DFT results

At the r2SCAN meta-GGA level, V_Ru[0] in Ru in P6_3/mmc (remark: not checked against measurements) shows a formation energy of 2.80 eV.
At the scalar-relativistic Hartree-Fock level, an isolated Mg⁰–Ti⁰ atom pair (lowest-energy state found, with respect to the isolated atoms) (remark: not checked against measurements) shows an interaction energy at a separation of 0.15 Å of 9360.8 eV, an interaction energy at a separation of 0.2 Å of 5359.4 eV, an interaction energy at a separation of 0.25 Å of 3364.9 eV, an interaction energy at a separation of 0.3 Å of 2285.1 eV, an interaction energy at a separation of 0.35 Å of 1632.2 eV and an interaction energy at a separation of 0.4 Å of 1148.3 eV.